Simulation summary

When a surface O atom (bonded to 2 Al, and to Hf of the adsorbate; accepting an H bond from O; level with the adsorbate-free surface's top heavy atom) beside the adsorbed product of the step O-H* + HfI4 → O-HfI3* + HI on hydroxylated α-Al2O3(0001) (15.3 bridging OH/nm²) (surface coverage 0.73 nm⁻²) is calculated with HSE06 ΔSCF on r2SCAN+rVV10 geometries (remark: its lab check passed, but had no case like this; the product may have lower forms), the O 1s core-level shift with respect to the substrate line is -0.05 eV. We ran r2SCAN ΔSCF on an O atom (neighbours Ga at 1.85 Å (which has 4 O), Zn at 1.99 Å (4 O), In at 2.17 Å (6 O), In at 2.43 Å (4 O); 3.06 Å from the defect) at an O vacancy holding two H (charge 0; as two H on metals; the missing O was bonded to 3 In and 1 Ga; nearest metals Ga at 1.8 Å, In at 2.3 Å, In at 2.4 Å, In at 2.5 Å and In at 3.6 Å) in a-In–Ga–Zn–O with cation ratio In:Ga:Zn = 10:1:1 (remark: not checked against measurements; a learned potential made the glass; includes a lasting rearrangement of the glass) and found that its ΔBE(O 1s) relative to the O mean in the defect-free film is 0.23 eV. We ran HSE06 ΔSCF on r2SCAN+rVV10 geometries on an O atom (bonded to H and C, and to La of the surface; donating an H bond to O) of intact adsorbed iPrOH on pristine hexagonal La2O3(0001) (surface coverage 0.83 nm⁻²) (remark: not checked against measurements; a little less sure, as it converged slowly) and found that its ΔBE of O 1s with respect to O bonded to H and C in isolated gas-phase iPrOH is -1.78 eV. When an O atom (bonded to S, and to W of the surface) of intact adsorbed MeSO3H on clean W(110) surface (surface coverage 0.88 nm⁻²) is calculated with r2SCAN ΔSCF on r2SCAN+rVV10 geometries (remark: not checked against measurements; at best metastable, as a reacted form is lower), the core-level O 1s binding-energy shift (relative to O bonded to S in gaseous MeSO3H, 1.43 Å from its heavy neighbour, after adding the adsorbate-free surface's work function) is -0.93 eV, the initial-state part of the O 1s shift (relative to O bonded to S in gaseous MeSO3H, 1.43 Å from its heavy neighbour, after adding the adsorbate-free surface's work function) is 1.84 eV and the final-state (screening) part of the O 1s shift (relative to O bonded to S in gaseous MeSO3H, 1.43 Å from its heavy neighbour, after adding the adsorbate-free surface's work function) is -2.77 eV. We ran RPBE ΔSCF on r2SCAN+rVV10 geometries on an O atom (in CO; bonded to C; O-C 1.15 Å) of reacted Cr(CO)6 (split into C4CrO4 (on Rh) and 2 × CO (on Rh)) on clean Rh(111) surface (surface coverage 1.01 nm⁻²) (remark: not checked against measurements; other products may be lower) and found that its BE(O 1s) + Φ(adsorbate-free surface) − BE(O 1s, O bonded to C in Cr(CO)6 gas) is -2.74 eV. When an O atom (of a hydroxyl; neighbours In at 2.23 Å (which has 5 O), In at 2.25 Å (5 O), In at 2.29 Å (6 O); H at 0.993 Å; 0.99 Å from the defect) at interstitial H (charge +1; as a hydroxyl; nearest metals Zn at 2.3 Å, In at 2.6 Å, In at 2.7 Å, In at 2.8 Å and In at 3.0 Å) in non-crystalline In-Zn oxide of metal composition In:Zn = 2:1 is calculated with LAK ΔSCF on r2SCAN geometries (remark: a learned potential made the glass; without the cell's charged background, about 0.2 eV higher per unit of positive charge), the ΔBE(O 1s) relative to the O mean in the defect-free film is 1.47 eV. We ran HSE06 ΔSCF on r2SCAN geometries on the O atom (of those within 4 Å) whose 1s level changes most at an O vacancy (charge +2) in non-crystalline In-Zn oxide of metal composition In:Zn = 1:3 (remark: not checked against measurements; a learned potential made the glass; without the cell's charged background, about 0.2 eV higher per unit of positive charge; some sites include a lasting rearrangement of the glass) and found that its O 1s XPS binding-energy shift from the element's mean in the defect-free film (34-site average) is 0.36 eV, its XPS binding-energy shift of O 1s from the oxygen average in the defect-free film (lowest value among 34 sites) is -0.62 eV, its highest of 34 site-resolved oxygen 1s binding-energy shifts, with the oxygen mean in the defect-free film taken as zero is 1.23 eV, its mean O 1s binding-energy shift of the 8 sites coordinated by 2 In and 2 Zn, referenced to the mean for O in the defect-free film is 0.32 eV, its mean O 1s binding-energy shift of the 14 sites coordinated by 1 In and 3 Zn, referenced to the mean for O in the defect-free film is 0.47 eV and its average O 1s chemical shift for oxygen bonded to 4 Zn (8 sites, relative to the mean oxygen binding energy in the defect-free film) is 0.42 eV. We ran r2SCAN ΔSCF on an O atom (bonded to 1 Si at 1.86 Å, 2 Hf at 2.19 to 2.43 Å and 2 Ti at 2.42 to 2.43 Å; bonded to the added Si; 1.3 Å outside the electrode's outer plane that the polarization points towards) at Si on Ti's site (in the electrode's outer plane that the polarization points towards) in a stack of orthorhombic Hf0.5Zr0.5O2 sandwiched between two TiN(111) electrodes with 5.6 extra O/nm² (remark: atoms' shifts narrowly missed their lab check; one small model of the interface; the oxide has a head-to-head domain wall) and found that its ΔEB(O 1s) relative to the same atom in the defect-free system is 0.43 eV. When an O atom (bonded to C, and to Si of the surface) of intact adsorbed acetic acid on bare Si(111), with adatoms and rest atoms (2×2) (coverage 0.65 per nm²) is calculated with r2SCAN ΔSCF on r2SCAN+rVV10 geometries (remark: not checked against measurements; the real surface's full reconstruction is left out; at best metastable, as a reacted form is lower; a bond of the surface opens), the chemical shift ΔEb of the oxygen 1s binding energy relative to oxygen bonded to carbon in AcOH vapour is -2.02 eV, the ΔBE_initial(O 1s) vs. O bonded to C in AcOH(g) is 1.12 eV and the O 1s core-level shift minus its initial-state part, relative to O bonded to C in gas-phase AcOH is -3.14 eV. When an O atom (bonded to 2 Si at 1.60 to 1.69 Å with an angle of 115°; 2.3 Å from the defect's centre; 2.8 Å into the amorphous SiO2 from the interface at the Si face (0001) of 4H-SiC) at interstitial H (charge -1; 3.1 Å into the amorphous SiO2 from the interface at the Si face (0001) of 4H-SiC) in a stack of nitrided SiO2 on the (0001) and (000-1) faces of 4H-SiC is calculated with PBEsol ΔSCF on HSE06 geometries (remark: atoms' shifts narrowly missed their lab check; one small model of the interface), the ΔEB(O 1s) relative to the same atom in the defect-free system is -1.83 eV, the O 1s core-level shift in the initial-state approximation, with respect to the same atom in the absence of the defect is -1.52 eV and the O 1s chemical shift due to final-state effects, relative to the same atom in the defect-free system is -0.31 eV. When an O atom (bonded to H and C, and to Hf of the surface; donating an H bond to O) of intact adsorbed hexafluoroacetylacetone (enol) on F-terminated amorphous HfO2 (6.7 F nm⁻²) (surface coverage 0.84 nm⁻²) is calculated with PBEsol ΔSCF on r2SCAN+rVV10 geometries (remark: not checked against measurements; one small patch, and a learned potential made the glass; the surface is metastable, as it has a lower form; a bond of the surface opens), the ΔBE of O 1s with respect to O bonded to H and C in isolated gas-phase hexafluoroacetylacetone is -0.84 eV. We ran r2SCAN ΔSCF on an O atom (of a hydroxyl; neighbours In at 2.15 Å (which has 6 O), In at 2.16 Å (5 O); H at 0.978 Å; 0.98 Å from the defect) at interstitial H (charge -1; as a hydroxyl; nearest metals In at 2.6 Å, In at 2.7 Å, In at 2.8 Å, Zn at 3.2 Å and In at 3.2 Å) in a-In–Ga–Zn–O with cation ratio In:Ga:Zn = 4:1:1 (remark: a learned potential made the glass; it may ionize in a larger cell; metals trap two of the electrons, and in HSE06 such forms are almost never as stable as charge +1; without the cell's charged background, about 0.2 eV higher per unit of positive charge) and found that its ΔBE(O 1s) relative to the O mean in the defect-free film is 1.30 eV. We ran HSE06 ΔSCF on r2SCAN+rVV10 geometries on an O atom (bonded to H and C, and to Zr of the surface; donating an H bond to O) of intact adsorbed CF3COOH on surface-hydroxylated m-ZrO2(-111) (4.5 OH_br/nm²) (surface coverage 0.75 nm⁻²) (remark: not checked against measurements; at best metastable, as a reacted form is lower; a bond of the surface opens) and found that its ΔBE(O 1s) vs. O bonded to H and C in CF3COOH(g) is -4.04 eV. We ran RPBE ΔSCF on r2SCAN+rVV10 geometries on an O atom (bonded to H and C, and to Al of the surface) of intact adsorbed HCOOH on clean Al(111) surface (surface coverage 0.91 nm⁻²) (remark: not checked against measurements) and found that its O 1s BE shift (adsorbate-free surface WF added, ref. O bound to H and C in HCOOH gas) is -3.45 eV. When an O atom (neighbours Ga at 1.77 Å (which has 4 O), Zn at 1.92 Å (3 O), Zn at 2.01 Å (3 O); 2.58 Å from the defect) at interstitial H (charge -1; as H on metal; nearest metals Zn at 1.7 Å, Zn at 1.8 Å, Zn at 2.8 Å, Zn at 3.0 Å and In at 3.0 Å) in a-In–Ga–Zn–O with cation ratio In:Ga:Zn = 1:1:2 is calculated with HSE06 ΔSCF on r2SCAN geometries (remark: not checked against measurements; a learned potential made the glass; usually not the lowest form at this charge; without the cell's charged background, about 0.2 eV higher per unit of positive charge), the ΔBE(O 1s) relative to the O mean in the defect-free film is -0.98 eV. We ran RPBE ΔSCF on r2SCAN+rVV10 geometries on an O atom (bonded to C; O-C 1.16 Å; one of 3 alike) of intact adsorbed Ni(CO)4 on clean NiSi(010) surface (indexed in Pnma with b as the shortest axis) (surface coverage 0.89 nm⁻²) (remark: not checked against measurements; the thin slab distorts; the surface is metastable, as it has a lower form; partly dissociated, with a bond stretched by over 18%; at best metastable, as a reacted form is lower) and found that its BE(O 1s) + Φ(adsorbate-free surface) − BE(O 1s, O bonded to C in Ni(CO)4 gas) is -3.64 eV.